Computed values

According to r²SCAN ΔSCF on r²SCAN+rVV10 geometries, a surface Hf atom (bonded to 5 O and F, and to Br of the adsorbate; 3.2 Å below the adsorbate-free surface's top heavy atom) beside reacted HBr (split into Br (on Hf) and H (on O)) on amorphous HfO2 with 6.7 F per nm² (coverage 0.84 per nm²) (remark: its lab check passed, but had no case like this; one small patch, and a learned potential made the glass; the surface is metastable, as it has a lower form; other products may be lower; less sure for a transition metal in a compound) has a XPS chemical shift of Hf 4f7/2 from the substrate component of 0.50 eV, an initial-state contribution to the Hf 4f7/2 core-level shift relative to the substrate peak of 0.49 eV and a final-state contribution to the Hf 4f7/2 core-level shift relative to the substrate peak of 0.01 eV.